{"formula": "Si0.5Ge0.5(100)(2×1) with one H per dimer atom", "case": "etch step H2O2(g) → H2O (near the surface, with no covalent bond to it) + O (on its neighbour Si and a further Si), with the surface's Si-Si parted (the first reaction of H2O2 near the Ge-Si back bond of (*Si)2(*SiH)GeH), at a site where one Si atom starts bonded to Si at 2.35, Ge at 2.38, Ge at 2.40, Ge at 2.41 Å, 1.22 nm² cell", "xc": "RPBE//r²SCAN+rVV10", "remark": "not checked against measurements; one random arrangement of the alloy", "adsorption energy before reaction (negative if bound) [eV]": 0.12, "energy of the product relative to the separated reactants [eV]": -4.06}
{"formula": "aqueous-phase Ta–O bond scission in the Ta2O5 cluster model TaO(OH)2-OTaO(OH)2 by HO2⁻ without O–O cleavage in the anion", "case": "3 further explicit waters, etchant at 1 mol/L, a path on which the metal first binds the new group", "xc": "ωB97M-V/C-PCM//B3LYP-D4", "remark": "this method missed its lab check; in ωB97M-V/SMD it lies below a neighboring minimum, so is no barrier from that side; includes the metal's uptake of water; the metal may hold too few waters; forms with a further bridge, which can be much lower, were left out", "ΔG‡(TS1) vs. separated reactants (Ta–O formation, 25 °C) [kJ/mol]": -138.7, "ΔG‡(TS2, H transfer) measured from the separated reactants at 25 °C [kJ/mol]": -167.7}
{"formula": "amorphous Si3N4 with surface NH2 (4.3 nm⁻²) and NH (4.3 nm⁻²)", "case": "band of the N-H stretch of hydrogen-bonded NH bonded to two Si (2 modes per cell), 1.2 nm² cell", "xc": "r²SCAN+rVV10", "remark": "such values missed their lab check in r2SCAN+rVV10; one small patch, and a learned potential made the glass; rough for a hydrogen-bonded group", "anharmonic frequency (Morse estimate) [cm-1]": 3269}
{"formula": "the gas-phase reaction NH3 + Si(CH3)(OSiH3)3 → CH4 + Si(NH2)(OSiH3)3", "case": "second reactant: a molecular model of a methyl; surface modeled: a low-k organosilicate", "xc": "transition-state theory with Eckart tunneling on ωB97M-V//ωB97X-D3(BJ)", "remark": "not checked against measurements", "log₁₀ reaction probability per collision (100 °C, high-pressure limit)": -32.9, "log₁₀ reaction probability per collision (200 °C, high-pressure limit)": -27.0, "log₁₀ reaction probability per collision (300 °C, high-pressure limit)": -23.0, "log₁₀ reaction probability per collision (400 °C, high-pressure limit)": -20.2}
{"formula": "gaseous Mo(CO)3(NH3)", "case": "name: amminetricarbonylmolybdenum", "xc": "binary-encounter-Bethe (BEB) theory on Hartree-Fock orbitals with an ωB97M-V threshold", "remark": "not checked against measurements; Hartree-Fock's electronic state may differ from DFT's", "maximum of the total ionization cross section σ_ion(E) for electron collisions [Å²]": 17.6, "peak position of the electron-impact ionization cross section [eV]": 82}
{"formula": "O in place of one Co atom 3.8 Å below the Co/Si-terminated CoSi2(110) surface", "case": "O relaxes off the site", "xc": "BEEF-vdW on rescaled rev-vdW-DF2 geometries", "remark": "the same calculation in rev-vdW-DF2 missed its lab check on pure metals", "O-for-Co replacement energy (reservoirs: gaseous H2O minus H2, ferromagnetic bulk Co) [eV]": 1.92}
{"formula": "α-platinum dibismuthide", "case": "r2SCAN structure, axes a < b < c", "xc": "HSE06", "remark": "without dispersion, so weakly bound layers or chains may lie too far apart", "(ρ₀λ)_a, constant mean free path [×10⁻¹⁶ Ω m²]": 46.0, "resistivity–mean free path product for transport along b, constant-λ approximation [×10⁻¹⁶ Ω m²]": 42.8, "resistivity–mean free path product for transport along c, constant-λ approximation [×10⁻¹⁶ Ω m²]": 39.0, "resistivity × mean free path (constant MFP, based on direction-averaged conductivity) [×10⁻¹⁶ Ω m²]": 42.4}
{"formula": "wurtzite GaN", "sg": "P63mc", "case": "Cr on Ga's site, in its lowest form at each charge", "xc": "HSEsol", "remark": "not checked against measurements", "V_rel (q = -1, EF = VBM) [Å³]": 4.0, "relaxation volume at charge -1, Fermi level at the bottom of the conduction band [Å³]": -1.9, "sensitivity of the defect formation energy to biaxial tensile strain in the (001) plane, charge state -1, electron chemical potential at the VBM [meV/%]": -87, "slope of defect formation energy vs. tensile strain, uniaxial stress along [100], charge -1, Fermi level at the valence band edge [meV/%]": -29}
{"formula": "5-atom Au cluster on the Ti(0001) surface", "case": "lowest form found, unreacted with the surface", "xc": "r²SCAN+rVV10", "remark": "this method missed its lab check; the slab's magnetism may be an artefact", "energy gain per atom on clustering of isolated adatoms (positive if clustering is favorable) [eV]": 0.12, "energy required to detach a single atom from the cluster onto the bare surface as an isolated adatom [eV]": 0.16, "energy per atom relative to the bulk metal [eV]": -0.73, "binding energy per atom relative to free atoms (positive = bound) [eV]": 4.55, "energy required to break up into separate 3- and 2-atom clusters on the surface [eV]": 0.20}
{"formula": "InGaZnO4 (amorphous, quench rate = 270 K/ps)", "case": "Ga atom (bonded to 5 O; to 4 O without the defect; 3.52 Å from the defect) at an O vacancy holding two H (charge 0; as two H on metals; the missing O was bonded to 2 In and 2 Zn; nearest metals Zn at 1.8 Å, Zn at 2.0 Å, In at 2.2 Å, Ga at 3.4 Å and Ga at 3.5 Å)", "xc": "r²SCAN", "remark": "not checked against measurements; a learned potential made the glass; includes a lasting rearrangement of the glass; with the core hole its sign may differ", "initial-state gallium 1s core-electron binding energy minus its mean value in the film without defects [eV]": -0.52, "initial-state ΔBE(Ga 1s) vs. the same atom without the defect [eV]": -0.38}
{"formula": "three-coordinated Si defect (2 × N, 1 × O neighbors) near the interface of Si(001) with Si4O5N2", "case": "1.9 Å into the amorphous Si4O5N2 from interface 1, total charge 0, reaction: Si• + NH3 → Si-NH2 + H", "xc": "HSE06", "remark": "one path at one site in one model; the bonds that change differ from those named; the released atom ends up bonded, not free; not checked against measurements", "relative energy of the transition state (zero: separated neutral dangling bond and NH3 gas molecule) [eV]": 0.40, "EFS − E(DB⁰) − E(NH3, gas) [eV]": -0.82}
{"formula": "isolated Zr adatom on Co(0001)", "xc": "transition-state theory on r²SCAN+rVV10 with RPBE's prefactor", "remark": "this method missed its lab check on barriers; only a scale, as the barrier is under 3 kT", "site-to-site jump frequency per path along the easiest direction at 400 °C [s⁻¹]": 1.6e+11}
{"formula": "rs-AlN with 25 cation% Zn and 12.5 cation% V", "case": "stress-free, one quasi-random Al30Zn12V6N48 cell", "xc": "PBEsol", "remark": "not checked against measurements", "a-axis lattice parameter [Å]": 4.131}
{"formula": "gaseous In(NEtMe)3⁺", "case": "doublet, cation of: tris(ethylmethylamido)indium", "xc": "ωB97X-D3(BJ)", "Hirshfeld charge on In [e]": 0.69, "least positive Hirshfeld charge on one ethylmethylamido ligand [e]": -0.05, "most positive Hirshfeld charge on one ethylmethylamido ligand [e]": 0.40, "Hirshfeld spin population on the In atom": 0.01, "lowest Hirshfeld spin population on one ethylmethylamido ligand": 0.01, "highest Hirshfeld spin population on one ethylmethylamido ligand": 0.97}
{"formula": "gaseous InHFCl", "case": "name: chlorofluorohydridoindium", "xc": "ωB97X-D3(BJ)", "harmonic vibrational frequency of mode 1 of 6 (ascending order) [cm-1]": 133, "harmonic vibrational frequency of mode 2 of 6 (ascending order) [cm-1]": 381, "harmonic vibrational frequency of mode 3 of 6 (ascending order) [cm-1]": 403, "harmonic vibrational frequency of mode 4 of 6 (ascending order) [cm-1]": 456, "harmonic vibrational frequency of mode 5 of 6 (ascending order) [cm-1]": 609, "harmonic vibrational frequency of mode 6 of 6 (ascending order) [cm-1]": 1965}
{"formula": "gas-phase reaction SiH3Et → SiH4 + C2H4", "xc": "transition-state theory on CCSD(T)//PBE0-D3(BJ)", "remark": "not checked against measurements", "log10 of the first-order rate coefficient at the high-pressure limit, in s⁻¹, at 200 °C": -24.8, "log10 of the first-order rate coefficient at the high-pressure limit, in s⁻¹, at 300 °C": -18.2, "log10 of the first-order rate coefficient at the high-pressure limit, in s⁻¹, at 400 °C": -13.6}
{"formula": "AlLu3Ni8", "sg": "P63/mmc", "xc": "r²SCAN", "a-axis length [Å]": 4.952, "lattice constant c [Å]": 15.713}
{"formula": "the gas-phase reaction SbCl2(OtBu) → SbCl2 + OtBu", "xc": "a collision-limit estimate on CCSD(T)//PBE0-D3(BJ)", "remark": "not checked against measurements", "upper limit of log10 k∞ (k∞ in s⁻¹) at 200 °C": -14.8, "upper limit of log10 k∞ (k∞ in s⁻¹) at 300 °C": -8.8, "upper limit of log10 k∞ (k∞ in s⁻¹) at 400 °C": -4.6}
{"formula": "gas-phase dissociative ionization e⁻ + CuCp(C2H4) → CuCp⁺ + C2H4 + 2 e⁻", "xc": "B2GP-PLYP-D3(BJ)//ωB97X-D3(BJ)", "remark": "not checked against measurements", "reaction threshold energy from thermochemistry at 0 K [eV]": 9.49}
{"formula": "alpha-As2Te3", "sg": "C2/m", "case": "P on As's site, on the 4i site with 3 Te neighbours at a mean 2.67 Å, with the pure elements as reservoirs", "xc": "r²SCAN+rVV10 with HSE06 band edges", "remark": "not checked against measurements", "formation energy (EF = Eg/2) [eV]": 0.39, "favored charge state for the Fermi level at the gap center [e]": 0.00}
{"formula": "clean (0001) surface of ruthenium", "case": "H2O adsorbed on a full inhibitor layer of aniline (bound by aniline → C6H6N* + ½ H2; 1.9 per nm²), 1.57 nm² cell", "xc": "transition-state theory on r²SCAN+rVV10", "remark": "this method missed its lab check on layers' densities and losses", "activation energy of non-dissociative desorption at 250 °C (Arrhenius) [eV]": 0.91, "log10 of the pre-exponential factor for molecular desorption in s⁻¹ at 250 °C": 16.8, "log10 of the rate constant for non-dissociative desorption in s⁻¹ at 150 °C": 6.0, "log10 of the rate constant for non-dissociative desorption in s⁻¹ at 250 °C": 8.1, "log10 of the rate constant for non-dissociative desorption in s⁻¹ at 350 °C": 9.5, "log10 of the rate constant for non-dissociative desorption in s⁻¹ at 450 °C": 10.5}
{"formula": "TiN(111), with a full layer of O in the places of the next N, and H on one O in three, carrying the product of O-H* + RuO4 → O* and (RuO4·H)*", "case": "reaction RuO3(OH)* + H2 → RuHO2(OH)2*, 0.93 nm² cell, gas at 10 Pa", "xc": "transition-state theory on optB88-vdW//r²SCAN+rVV10", "remark": "not checked against measurements; a structure isn't fully relaxed; includes a rearrangement of the surface; the adsorbed molecule has a nearly broken bond; the product can fall back, so it assumes a further step that takes 1 s; the reference surface relaxed to a lower form", "log₁₀ of the net reaction rate per surface site (s⁻¹) at 150 °C, side reactions ignored": -0.8, "log₁₀ of the net reaction rate per surface site (s⁻¹) at 250 °C, side reactions ignored": -1.9, "log₁₀ of the net reaction rate per surface site (s⁻¹) at 350 °C, side reactions ignored": -3.3, "log₁₀ of the net reaction rate per surface site (s⁻¹) at 450 °C, side reactions ignored": -4.3}
{"formula": "the gas-phase dissociative electron attachment e⁻ + Si2H6 → SiH3⁻ + SiH3", "xc": "r²SCAN-D4//ωB97X-D3(BJ)", "remark": "not checked against measurements", "reaction threshold energy from thermochemistry at 0 K [eV]": 1.74}
{"formula": "4-atom Sb cluster on the Mo(110) surface", "case": "lowest flat-lying form", "xc": "r²SCAN+rVV10", "min. d(Sb–Sb), intracluster [Å]": 3.09, "distance to the nearest surface Mo atom [Å]": 2.69, "cluster net charge from Bader analysis [e]": -1.07, "Hirshfeld net spin population N↑ − N↓ of the cluster [μ_B]": 0.0, "adhesion energy relative to the free cluster frozen in its supported geometry (positive = bound) [eV]": 13.84}
{"formula": "the gas-phase dissociative ionization e⁻ + CBr3I → CBr3⁺ + I + 2 e⁻", "xc": "ωB97M-V//ωB97X-D3(BJ)", "reaction threshold energy from thermochemistry at 0 K [eV]": 9.39}
{"formula": "adsorbed cyclo[CCCHCHCH] on the Si-terminated Mo3Si(110) surface", "xc": "rev-vdW-DF2", "shortest C-Si distance (adsorbate C, surface Si) [Å]": 1.97, "shortest C-Mo distance (adsorbate C, surface Mo) [Å]": 2.23, "longest C-C bond length in the adsorbate [Å]": 1.51, "intra-adsorbate C–H bond length [Å]": 1.09}
{"formula": "bare Si(100) in the p(2×2) buckled-dimer reconstruction", "case": "C atom (bonded to O and Co; one of 2 alike) of intact adsorbed Co(CO)3(NO), coverage 0.85 per nm²", "xc": "r²SCAN ΔSCF on r²SCAN+rVV10 geometries", "remark": "not checked against measurements; less sure, as electrons probably drifted into a level that the hole pulls down", "C 1s CLS vs. gaseous Co(CO)3(NO) (C site bonded to O and Co) [eV]": -2.27, "final-state (screening) part of the C 1s shift (relative to C bonded to O and Co in gaseous Co(CO)3(NO)) [eV]": -2.37}
{"formula": "gas-phase ion-pair formation e⁻ + RuMeCl2 → RuMeCl⁺ + Cl⁻ + e⁻", "xc": "r²SCAN-D4//ωB97X-D3(BJ)", "remark": "not checked against measurements", "reaction threshold energy from thermochemistry at 0 K [eV]": 8.30}
{"formula": "a-Al2O3 (7.2 OH/nm²)", "case": "surface Al atom (bonded to 5 O, and to O of the adsorbate; 2.1 Å below the adsorbate-free surface's top heavy atom) beside intact adsorbed CoCp(CO)2, coverage 0.90 per nm²", "xc": "PBEsol ΔSCF on r²SCAN+rVV10 geometries", "remark": "its lab check passed, but had no case like this; one small patch, and a learned potential made the glass; the surface is metastable, as it has a lower form", "ΔBE(Al 2p3/2) vs. the substrate peak [eV]": 0.78}
{"formula": "electron-impact cracking of RuF2(NH2) gas to RuF2⁺ + NH2 + 2e⁻", "xc": "CCSD(T)//ωB97X-D3(BJ)", "remark": "not checked against measurements; a ground state's spin is unsure", "reaction threshold energy from thermochemistry at 0 K [eV]": 12.55}
{"formula": "Mo(NtBu)2(NMe2)2 adsorbed on amorphous HfO2 with 6.7 OH per nm²", "case": "coverage 0.42 per nm², intact", "xc": "ωB97M-V//r²SCAN+rVV10", "remark": "not checked against measurements; one small patch, and a learned potential made the glass; at best metastable, as a reacted form is lower in r2SCAN+rVV10", "adsorption energy (negative if bound) [eV]": -1.87}
{"formula": "amorphous GaZnO_x (Ga/Zn = 1/2)", "case": "Zn atom (neighbours O at 1.93, 1.94, 2.00 and 2.29 Å; nearest metal Zn at 2.91 Å; 1.99 Å from the defect) at an O vacancy (charge +1; the missing O was bonded to 1 Ga and 3 Zn; nearest metals Ga at 1.6 Å, Zn at 2.0 Å, Zn at 2.2 Å, Zn at 2.3 Å and Zn at 3.2 Å)", "xc": "HSE06 on r²SCAN geometries", "remark": "not checked against measurements; a learned potential made the glass; the isotropic part lacks core polarization; this form is never the stable one in HSE06", "zinc-67 isotropic hyperfine constant [MHz]": 27.3, "principal ⁶⁷Zn hyperfine coupling constant of smallest magnitude [MHz]": 23.4, "⁶⁷Zn HFC tensor principal value of intermediate magnitude [MHz]": 24.6, "largest-magnitude principal component of the zinc-67 hyperfine interaction [MHz]": 33.9}